Simulation summary

Pd<sub>3</sub>RhSc<sub>4</sub> in P4/mmm was studied in DFT-LDA (remark: doubtful: it includes the strain energy of another functional's geometry), where its energy of formation equals -0.95 eV/atom.